* rhombohedral Br6 K2 Rb1 Sb1 [R3], O<sub>Br</sub> (site 2 of 2), 1 out of 18: HSE06 calculated width of the largest electronic gap close to E$_F$ 2.623 eV, calculated HOMO-LUMO gap 0.968 eV, net spin magnetisation per cell 1 Bohr magnetons, largest on-site spin moment 0.189 Bohr magnetons
* Ba5Ga5Si [P-6m2], Sb substituting for Si, 1 in 4: PBEsol (remark: doubtful) DOS within ~0.4 eV of E$_F$ 0.386 states/eV per atom
* Cd5S3Se2 [Immm], neutral S vacancy (site 2 of 2), 30-atom cell, from the pure elements: HSE06 (remark: doubtful: it includes the strain energy of another functional's geometry) E$_{form}$ 2.56 eV
* ZnTe (zinc telluride) [No. 59], (010)-oriented surface, film 6.6 angstroms in thickness: HSE06 calculated minimum direct band gap 2.587 eV [experiment: bulk ZnTe (cubic, F-43m): band gap 2.26 eV (300 K)]
* ordered HfS$_{1.5}$Se$_{0.5}$ [No. 11]: HISS calculated energy gap 1.94 eV
* orthorhombic perovskite calcium zirconate, Sr dopant on a Zr site, 1/8 substitution: r2SCAN net spin magnetisation per cell 2 Bohr magnetons, largest on-site spin moment 0.564 Bohr magnetons
* Pd4Ni2Ge2Si [Amm2], Zn substituting for Pd (site 1 of 3), 1 in 16: r2SCAN+rVV10+SOC DOS within ~0.4 eV of E$_F$ 0.216 states/eV per atom
* CrP$_4$ (chromium tetraphosphide) [No. 15]: PBEsol formation energy from the elements -0.38 eV per atom
* CrSnO$_4$(100) surface [No. 119], film 7.6 angstroms in thickness: BEEF-vdW VBM depth below vacuum 5.75 eV
* Y$_2$Sc$_3$AlN$_6$ [No. 5]: r2SCAN0 calculated width of the largest electronic gap close to E$_F$ 2.296 eV, calculated HOMO-LUMO gap 2.296 eV
* Au$_3$GeSb(010) surface [No. 2], film 18.7 angstroms in thickness: vdW-DF2 WF 4.85 eV
* PtCu$_5$Ni [No. 1]: HSE06 DOS within ~0.4 eV of E$_F$ 0.284 states/eV per atom
* La$_6$BiSe$_5$(010) surface [No. 12], film 19.5 angstroms in thickness: r2SCAN average nearest-neighbor distance ⟨d$_{NN}$⟩ 3.028 angstrom, slab thickness d between the centres of the outermost atoms 17.57 angstrom, shortest interatomic distance 2.915 angstrom
* CuGaAl(100) surface [No. 129], film 16.3 angstroms in thickness: LDA DOS within ~0.2 eV of E$_F$ 0.349 states/eV per atom
* MgZn6Te7 [R3m], neutral Zn vacancy (site 2 of 6), 42-atom cell, from the pure elements: HSE06 (remark: doubtful: it includes the strain energy of another functional's geometry) E$_{form}$ 3.26 eV
* Ba2HgSb2 [Cmc21]: PBEsol (remark: without LO-TO splitting) maximum zone-center phonon frequency (no LO-TO splitting) 127 cm^-1